Formula & Case & Method & Result \\
\hline
reactant-complex minimum on the gas-phase potential energy surface for HfI$_{4}$ + Si(NH$_{2}$)$_{4}$ → Hf(NH$_{2}$)I$_{3}$ + SiI(NH$_{2}$)$_{3}$ & singlet; second reactant: a molecular model of an amino group; surface modeled: silicon nitride & ωB97X-D3(BJ) & separation of the silicon and iodine atoms between which the reaction forms a bond 3.72 Å; Mayer bond order for the silicon–iodine bond established in the course of the reaction 0.03 \\
bimolecular gas-phase insertion step SiH$_{2}$ + SiH$_{2}$I$_{2}$ → SiH$_{2}$ISiH$_{2}$I & - & ωB97X-D3(BJ) & length of the reacting Si–I bond in the first reactant 2.41 Å; first-reactant Mayer bond order for the Si–I bond that undergoes reaction 1.18; q$_{Hirshfeld}$(Si) in the first reactant 0.24 e \\
the gas-phase silylation SiH2I2 + Si2H6 → SiH3SiH2I + SiH3I & - & ωB97X-D3(BJ) & length of the reacting Si–I bond in the first reactant 2.41 Å; first-reactant Mayer bond order for the Si–I bond that undergoes reaction 1.18; q$_{Hirshfeld}$(Si) in the first reactant 0.24 e; bond length r(Si–Si) for the reacting bond of reactant 2 2.33 Å; Mayer bond order for the Si-Si bond of the second reactant that undergoes reaction 0.95; reaction-site Si charge in the second reactant from Hirshfeld population analysis 0.2 e \\
gas-phase silylation TS for SiH$_{3}$I + SiH$_{4}$ → Si$_{2}$H$_{6}$ + HI & on the S = 0 spin surface & ωB97X-D3(BJ) & distance between the Si and I atoms of the bond being broken 3.07 Å; Mayer bond order of the breaking Si–I bond 0.35; distance between the H and Si atoms of the bond being broken 1.73 Å; Mayer bond order of the breaking H–Si bond 0.34; Si–Si bond-forming distance 2.55 Å; forming-bond Si-Si bond order (Mayer) 0.53 \\
gas-phase reaction SiCl(CH$_{3}$)$_{3}$ + HI → SiI(CH$_{3}$)$_{3}$ + HCl & - & ωB97X-D3(BJ) & newly formed Si–I bond distance in product 1 2.45 Å; Mayer bond order of the first product's new silicon–iodine bond 1.06; Hirshfeld charge of Si in the first product 0.35 e; new H–Cl bond length in the second product 1.28 Å; H–Cl Mayer bond order in the second product (new bond) 0.99 \\
the transition state of the gas-phase ligand exchange SiH2I2 + Zn(C2H5)2 → SiH2ICH2CH3 + Zn(C2H5)I & singlet path & ωB97X-D3(BJ) & distance between the Si and I atoms of the bond being broken 2.50 Å; Mayer bond order of the breaking Si–I bond 0.95; distance between the Zn and C atoms of the bond being broken 2.10 Å; Mayer bond order of the breaking Zn–C bond 0.58; incipient Si–C bond distance 2.39 Å; Mayer's bond order for the nascent silicon-carbon bond 0.44 \\
the transition state of the gas-phase ligand exchange TiI4 + SiCl4 → TiClI3 + SiCl3I & singlet path & ωB97X-D3(BJ) & incipient Si–I bond distance 2.66 Å; Mayer's bond order for the nascent silicon-iodine bond 0.73 \\